At the DFT (PBEsol) level, a sheet of BiSbI6 (-0.8% biaxial strain in its plane) shows a lowest optical phonon at the zone centre (negative if imaginary) of 27.78 cm⁻¹.

According to PET-OMat-S (machine-learned potential), a two-dimensional crystal of InAlO3 has a lowest optical phonon at the zone centre (negative if imaginary) of 29.74 cm⁻¹.

At the DFT (PBEsol) level, chalcopyrite MgSiN2 (No. 122) (+3% [110] uniaxial strain) shows a lowest optical phonon at the zone centre (negative if imaginary) of 272.1 cm⁻¹.

According to DFT (PBEsol), Cs2SiF6 (No. 225) has a lowest optical phonon at the zone centre (negative if imaginary) of 61.16 cm⁻¹, a mean electronic relative permittivity of 2.053, a long-wavelength refractive index (mean over directions) of 1.433 and a birefringence (extraordinary less ordinary index) of 0.000. Experiment gives it a refractive index of 1.391 (cubic, at 589 nm).

At the DFT (PBE) level, ordered Ge0.5Si0.5O2 (No. 65) (+0.5% [100] uniaxial strain) shows a lowest optical phonon at the zone centre (negative if imaginary) of 186.2 cm⁻¹ and a mean electronic relative permittivity of 3.946.

According to PET-OMat-S (machine-learned potential), SnZnSSe (P4/mmm) has a lowest optical phonon at the zone centre (negative if imaginary) of -104.8 cm⁻¹.

At the vdW-DF-cx level, CaZnSeTe (R3m) shows a lowest optical phonon at the zone centre (negative if imaginary) of 34.94 cm⁻¹.

According to PET-OMat-S (machine-learned potential), ScCd2AsO6 (P4/mmm) has a lowest optical phonon at the zone centre (negative if imaginary) of -267.1 cm⁻¹.

At the PET-MAD-S 1.6 (machine-learned potential) level, CdHgZn3Se5 (No. 44) shows a lowest optical phonon at the zone centre (negative if imaginary) of 26.06 cm⁻¹.

According to PET-OMat-S+D3(BJ) (machine-learned potential), ordered AlAs0.5P0.5 (No. 115) has a lowest optical phonon at the zone centre (negative if imaginary) of 110.5 cm⁻¹.

At the SevenNet-0 (machine-learned potential) level, MnCu3 (No. 65) (remark: not the ground state) shows a lowest optical phonon at the zone centre (negative if imaginary) of 67.48 cm⁻¹.

At the PET-OMat-S (machine-learned potential) level, ordered AlP0.2Sb0.8 (No. 160) shows a lowest optical phonon at the zone centre (negative if imaginary) of 38.39 cm⁻¹.

At the GFN1-xTB (tight binding) level, WTiSSe3 (No. 156) shows a lowest optical phonon at the zone centre (negative if imaginary) of 11.68 cm⁻¹.

At the PET-MAD-S 1.6 (machine-learned potential) level, B2AsSb (No. 156) shows a lowest optical phonon at the zone centre (negative if imaginary) of 117.4 cm⁻¹.

At the DFT (PBEsol) level, anti-Ruddlesden-Popper Ca4Sb2O (I4/mmm) (-3% biaxial strain in the (001) plane, other dimensions held) shows a lowest optical phonon at the zone centre (negative if imaginary) of 60.47 cm⁻¹.

According to MACE-MPA-0 (machine-learned potential), MnAuSb (F-43m) (on the lattice of MnPtSb) has a lowest optical phonon at the zone centre (negative if imaginary) of 137.2 cm⁻¹.